First-principles data

Mn2Ir6B (Fm-3m) by r2SCAN -> number of 3d electrons per manganese atom in filled states 5.5, barycentre of the filled part of the Mn 3d band referenced to the Fermi energy -2.76 eV, number of 5d electrons per iridium atom in filled states 7.9, barycentre of the filled part of the Ir 5d band referenced to the Fermi energy -3.38 eV, number of 2p electrons per boron atom in filled states 2.6, barycentre of the filled part of the B 2p band referenced to the Fermi energy -5.88 eV
VWPd6 (P-6m2) by r2SCAN -> ωp 3.77 eV, RMS Fermi velocity 4.06 ×10⁵ m/s, ρ0λ product 15.4 ×10⁻¹⁶ Ω m², ωp,min 2.17 eV, plasma frequency along the direction where it is highest 4.36 eV, resistivity–mean free path product along the best axis 11.5 ×10⁻¹⁶ Ω m²
Zr(AsO4)F (C2/m) by r2SCAN -> effective mass of holes at 2° to the ab-plane normal 3.3 m₀, effective mass of holes at 2° to the a-axis 12 m₀, hole mass along the b-axis 22 m₀
LaPd3In2 (Pnma) by r2SCAN -> ωp 3.18 eV, RMS Fermi velocity 4.36 ×10⁵ m/s, ρ0λ product 23.1 ×10⁻¹⁶ Ω m², ωp,min 2.29 eV, plasma frequency along the direction where it is highest 4.18 eV, resistivity–mean free path product along the best axis 14.0 ×10⁻¹⁶ Ω m²
ZrMnAl5 (P4/mmm) by r2SCAN -> number of 4d electrons per zirconium atom in filled states 3.4, barycentre of the filled part of the Zr 4d band referenced to the Fermi energy -2.53 eV, number of 3d electrons per manganese atom in filled states 6.1, barycentre of the filled part of the Mn 3d band referenced to the Fermi energy -1.85 eV, number of 3p electrons per aluminum atom in filled states 2.1, barycentre of the filled part of the Al 3p band referenced to the Fermi energy -3.50 eV
Bi6AsO12 (R-3) by r2SCAN -> number of 6s electrons per bismuth atom in filled states 1.7, barycentre of the filled part of the Bi 6s band referenced to the Fermi energy -8.14 eV, number of 6p electrons per bismuth atom in filled states 1.3, barycentre of the filled part of the Bi 6p band referenced to the Fermi energy -3.79 eV, number of 4s electrons per arsenic atom in filled states 0.7, barycentre of the filled part of the As 4s band referenced to the Fermi energy -9.41 eV
Hf6PtAs2 (P-62m) by r2SCAN -> number of 4p electrons per arsenic atom in filled states 3.7, barycentre of the filled part of the As 4p band referenced to the Fermi energy -4.23 eV
BaMn2As2 (I4/mmm) by r2SCAN -> cell volume per atom 23.4 Å³/atom